DFT results

| Crystal | Case | Method | Remark | E_seg(In) vs. slab center, negative means segregation is favored [eV per In] |
|---|---|---|---|---|
| substrate-free Hf₀.₅Zr₀.₅O₂ film with a thickness of 6 cation layers, cut parallel to the (001) plane of the polar Pca21 crystal | c as polar axis, alternating Hf and Zr planes, 1×2 cell, positive face terminated by 2 OH⁻ and negative face by 2 H⁺, 2 In for Hf with 1 O vacancy per cell of 53 Å², dopants in the outermost cation layer on the negative side | one-shot HSE06 on r²SCAN+rVV10 orbitals and geometries | the same calculation in r2SCAN+rVV10 missed its lab check; includes a lasting rearrangement of the host; includes a rearrangement of a face with the dopants in the middle | -0.370 |